Calculated properties

crystal & space group & case & functional & remark & result & measured \\
\hline
LaScP & #139 & Lu_{Sc}, sublattice concentration 1/10 & DFT-HSE06 & - & density of states within about 0.4 eV of the Fermi level 0.841 states/eV per atom & - \\
ScZr3Sn2 & #115 & Si_{Sn}, sublattice concentration 1/8 & DFT-r2SCAN & - & lattice constant a 4.155 Å; lattice constant c 7.870 Å; mean distance from the doped site to its 9 nearest neighbours 2.881 Å; change in volume per atom -1.930 % & - \\
K2MgC2O6 & #166 & neutral H_{i}, vs. pure elements, 33 atoms/cell & DFT-PBEsol & - & formation energy 2.6 eV & - \\
Sn2GeSiO8 & #10 & neutral Si_{Sn}, vs. pure elements, 48 atoms/cell & DFT-r2SCAN & doubtful: it includes the strain energy of another functional's geometry & formation energy -2.3 eV & - \\
La2BiO2 & I4/mmm & C substituting for O, 1 in 10 & DFT-PBEsol & doubtful: this method may have relaxed the cell to another structure than the given one & density of states within about 0.4 eV of the Fermi level 0.368 states/eV per atom & - \\
MgV2O4 & #74 & Se_{O} (next to 2 Mg and 2 V), sublattice concentration 1/16 & HSE03 & - & density of states within about 0.4 eV of the Fermi level 0.000 states/eV per atom; net spin moment of the cell 16 μB; largest spin moment on one atom 1.719 μB & - \\
CaZnSbH & #160 & (11-20)-oriented surface, slab thickness = 6.4 Å & mBEEF & doubtful: it includes the strain energy of another functional's geometry & surface energy 0.5 J/m² & - \\
Ga3AlPSb3 & #156 & (11-20)-oriented surface, slab thickness = 4.2 Å & DFT-HSE06 & - & surface energy 0.4 J/m² & - \\
Zr5AlSn2 & #15 & - & DFT-HSE06 & - & density of states within about 0.4 eV of the Fermi level 0.716 states/eV per atom & - \\
In2Al3P2As3 & #5 & (100)-oriented surface, slab thickness = 9.1 Å & DFT-HSE06 & - & calculated band gap 1.7 eV & - \\
NaZr2AsTe2 & #166 & (11-20)-oriented surface, slab thickness = 4.0 Å & HISS+SOC & - & calculated smallest direct gap 0.346 eV & - \\
vanadium & #227 & (001)-oriented surface, slab thickness = 6.3 Å & TM & - & density of states within about 0.2 eV of the Fermi level 0.964 states/eV per atom & - \\
MgAu8Al2 & P-1 & Ga substituting for Al, 1 in 6 & DFT-r2SCAN & - & lattice constant a 4.062 Å; lattice constant b 6.627 Å; lattice constant c 7.633 Å; mean distance from the doped site to its 12 nearest neighbours 2.902 Å; change in volume per atom 0.364 % & - \\
NbMnNiAl & F-43m & - & r2SCAN-L & - & density of states within about 0.4 eV of the Fermi level 0.786 states/eV per atom & - \\
Ta2Mo2S3Se5 & #8 & - & r2SCAN+D3(BJ) & - & volume 20 Å³ per atom & - \\
Sn4S3SeTe4 & P3m1 & neutral Te vacancy (site 1 of 4), 36-atom cell, from the pure elements & HSE06+D3(BJ) & doubtful: it includes the strain energy of another functional's geometry & formation energy 0.5 eV & - \\
Ga2AlPSb2 & #1 & - & DFT-PBEsol & - & lattice constant a 4.177 Å; lattice constant b 8.352 Å; lattice constant c 9.297 Å & - \\
CaZn4Al2 & I4/mmm & neutral Zn vacancy, 28-atom cell, from the pure elements & AM05 & doubtful: it includes the strain energy of another functional's geometry & formation energy 0.3 eV & - \\
NbW2Mo & #216 & Ta_{W} (next to 4 Mo and 4 W), sublattice concentration 1/16 & DFT-r2SCAN & doubtful & density of states within about 0.4 eV of the Fermi level 0.477 states/eV per atom & - \\
Ca5In & #123 & neutral V_{Ca} (site 3 of 3), Ca-rich limit, 24-atom supercell & DFT-PBEsol & - & formation energy 1.2 eV & - \\
Ru2Ir3Co2 & #12 & (100)-oriented surface, slab thickness = 8.7 Å & DFT-r2SCAN & - & magnetic moment 0.5 μB per atom & - \\
TiGa & P-1 & - & DFT-r2SCAN & - & lattice constant a 3.680 Å; lattice constant b 3.680 Å; lattice constant c 9.980 Å & - \\
MnGaGe & #129 & - & DFT-HSE06 & - & density of states within about 0.4 eV of the Fermi level 0.257 states/eV per atom; spin polarisation near the Fermi level -5.24 %; largest spin moment on one atom 4.011 μB & ordered moment = 1.66 μB (Cu2Sb type, for Mn, M(I) site) \\
AsSeCl & #11 & free-standing 2D crystal, 2L & GW (G₀W₀@PBEsol) & - & calculated smallest direct gap 2.069 eV & - \\